First-principles data

We ran r2SCAN+rVV10 on intermetallic ScNiGa in Imma and found that its cell volume per atom is 14.9 Å^3/atom.
When ordered KZr₀.₅Ti₀.₅O₃ in Cm (1 + 1 superlattice) is calculated with MACE-MPA-0 (machine-learned potential), the cell volume per atom is 14.1 Å^3/atom.
We ran DFT-r2SCAN on intermetallic NbMo₄ in I4/m and found that its cell volume per atom is 16.1 Å^3/atom.
When ordered ScHf₀.₅Zr₀.₅N₂ in P4/mmm (2 + 2 superlattice) is calculated with r2SCAN-L, the cell volume per atom is 11.6 Å^3/atom.
We ran DFT-r2SCAN on ordered AgAl₀.₅Ga₀.₅O₂ in P-6m2 (2 + 2 superlattice) and found that its cell volume per atom is 11.5 Å^3/atom.
When Ti4WRu3 in P4/mmm is calculated with DFT-HSE06, the cell volume per atom is 14.7 Å^3/atom.
We ran PET-OMat-S (machine-learned potential) on intermetallic TaMoIr₄Co₂ in C2 (2 + 2 superlattice) and found that its cell volume per atom is 14.0 Å^3/atom.
We ran DFT-PBEsol on BaAlSnH in P3m1 and found that its cell volume per atom is 23.5 Å^3/atom.
We ran SG4 on AgAu in P4/mmm (3 + 3 superlattice) and found that its cell volume per atom is 16.9 Å^3/atom.
We ran DFT-r2SCAN on intermetallic Hf₂Sc₄CuAu in Pmmm (1 + 1 superlattice) and found that its cell volume per atom is 20.8 Å^3/atom.
We ran SevenNet-0 (machine-learned potential) on ordered Ba₂SbAs₀.₅P₀.₅Sn in Pm (1 + 1 superlattice) and found that its cell volume per atom is 39.5 Å^3/atom.
We ran DFT-r2SCAN on intermetallic AgCuIn₂ in P-6m2 and found that its cell volume per atom is 19.2 Å^3/atom.